Formula	Space group	System	Theory	Remark	Substitution energy E_sub [eV]
β-ZnC2O4	-	Hg_Zn, 1 in 6	r²SCAN+D3(BJ)-ATM	-	2.96
LaAu4ZnAl2	R-3m	Sn substituting for Zn, 1 in 4	DFT-HSE06	doubtful	1.06
D022 InPd3	-	Ga_In, 1 in 8	DFT-HSE06	-	0.11
hexagonal YGaO3	P63cm	Ti substituting for Y (site 1 of 2), 1 in 6	DFT-HSE06	doubtful: it includes the strain energy of another functional's geometry	2.14